Formula  System  Functional  Remark  Permeation barrier (highest point on the lowest-barrier path through the glass, relative to the free gas) [eV]  Migration barrier from the lowest-energy site to the highest saddle point on the most favorable path through the glass [eV]  ΔZPE (permeation barrier) [eV]
a-GeS₂  one CO molecule, at the bottleneck of one simulation cell, centered 2.52 Å from the nearest atom of the unperturbed glass, shortest guest–host contact C···S 2.91 Å  r2SCAN+rVV10  not checked against measurements; a learned potential made the glass; one of the path's saddles is unconfirmed, so the barrier may be too low  0.38  0.66  0.03
a-Zr₂Al₂O₇  one Kr atom, at the bottleneck of one simulation cell, centered 0.98 Å from the nearest atom of the unperturbed glass, shortest guest–host contact Kr···O 2.47 Å  r2SCAN+rVV10  not checked against measurements; a learned potential made the glass; bonds of the glass change; what the saddle joins is unconfirmed; the barrier is only a lower bound for its path; a lower path may be missing  5.98  4.05  0.03